1. ordered Ba₀.₅Sr₀.₅SnZnSb₂ in Cm, No. 8: HSE calculated bandgap energy 0.00 eV
2. Ti8Al in I4/mmm, (001) surface, 7.9 Å film: HSE calculated bandgap energy 0.00 eV
3. IrPtGe₂ in P2₁/m, No. 11, (010) facet, d_slab = 5.5 Å: HISS calculated bandgap energy 0.00 eV
4. ordered K₀.₅Na₀.₅NbO₃ in P4/mmm, No. 123: r²SCAN calculated bandgap energy 1.99 eV